DFT results

* amorphous SiO2 with 4.1 OH per nm², reaction (O)2GaMe* + H2O → (O)2Ga(OH)* + CH4 (co-reactant's ligand exchange; following O-H* + GaMe3 → O-GaMe2* + CH4 and then O-H* + O-GaMe2* → (O)2GaMe* + CH4; the grafted Ga is bonded to two O of the surface), 1.45 nm² cell: transition-state theory on RPBE//r²SCAN+rVV10 (remark: r2SCAN+rVV10 missed its lab check on barriers; one patch of a glass that a learned potential made) log10 of the rate of crossing the barrier in s⁻¹ (from the gas at 1 Torr, per free site, 200 °C) -7.5, log10 of the rate of crossing the barrier in s⁻¹ (from the gas at 1 Torr, per free site, 300 °C) -5.8, log10 of the rate of crossing the barrier in s⁻¹ (from the gas at 1 Torr, per free site, 400 °C) -4.6, log10 of the rate constant of crossing the barrier in s⁻¹ (from the adsorbed state, 100 °C) -8.2, log10 of the rate constant of crossing the barrier in s⁻¹ (from the adsorbed state, 200 °C) -3.8, log10 of the rate constant of crossing the barrier in s⁻¹ (from the adsorbed state, 300 °C) -0.8